Crystal & Space group & System & Method & Remark & Result \\
\hline
Ge$_2$AlTaO$_6$ & P4/mmm & - & MACE-MPA-0 (machine-learned potential) & - & frequency of the lowest Γ-point optical mode (negative values denote imaginary frequencies) -254.3 cm^-1 \\
Li$_3$Ga & Fm-3m & - & PBE & - & frequency of the lowest Γ-point optical mode (negative values denote imaginary frequencies) 199.1 cm^-1 \\
InAlPAs & R3m & keeping the InGaPAs lattice & PBEsol & - & frequency of the lowest Γ-point optical mode (negative values denote imaginary frequencies) 65.85 cm^-1 \\
SiGe & R3m & +0.5% (0001) biaxial strain & Tersoff (force field) & - & frequency of the lowest Γ-point optical mode (negative values denote imaginary frequencies) 170.4 cm^-1 \\
LaGe$_3$ & Pm-3m & - & r2SCAN & - & frequency of the lowest Γ-point optical mode (negative values denote imaginary frequencies) -81.69 cm^-1 \\
Al$_4$TaC$_4$ & P-3m1 & - & SevenNet-0 (machine-learned potential) & - & frequency of the lowest Γ-point optical mode (negative values denote imaginary frequencies) 54.24 cm^-1 \\
SiGe5P8 & Pm & - & PET-MAD-S 1.6 (machine-learned potential) & - & frequency of the lowest Γ-point optical mode (negative values denote imaginary frequencies) -128.8 cm^-1 \\
Zn$_2$SSe & P3m1 & - & PBE & - & frequency of the lowest Γ-point optical mode (negative values denote imaginary frequencies) 62.38 cm^-1; average high-frequency dielectric constant 6.495 \\
BTaC$_2$ & R3m & - & PBE & - & frequency of the lowest Γ-point optical mode (negative values denote imaginary frequencies) 158.5 cm^-1 \\
TiGaSb & Fdd2 & - & MACE-MPA-0 (machine-learned potential) & - & frequency of the lowest Γ-point optical mode (negative values denote imaginary frequencies) 66.71 cm^-1 \\
Ti$_2$PtPdSi$_4$ & Pm & - & PET-MAD-S 1.6 (machine-learned potential) & - & frequency of the lowest Γ-point optical mode (negative values denote imaginary frequencies) 71.70 cm^-1 \\
YHF & F-43m & at a pressure of 12 GPa & LDA & doubtful & frequency of the lowest Γ-point optical mode (negative values denote imaginary frequencies) 386.4 cm^-1 \\
CaF2-type cobalt disilicide & - & +2.4% axial strain in the [111] direction & PBEsol & - & frequency of the lowest Γ-point optical mode (negative values denote imaginary frequencies) 324.0 cm^-1 \\
full-Heusler MnCo$_2$Ge & - & - & r2SCAN & - & frequency of the lowest Γ-point optical mode (negative values denote imaginary frequencies) 222.7 cm^-1 \\
Rb$_4$GaVF$_{12}$ & P-3m1 & - & r²SCAN+D3(BJ) & - & frequency of the lowest Γ-point optical mode (negative values denote imaginary frequencies) 54.89 cm^-1 \\
SnSSe & P63mc & - & PBE+D3(BJ) & - & frequency of the lowest Γ-point optical mode (negative values denote imaginary frequencies) 27.15 cm^-1 \\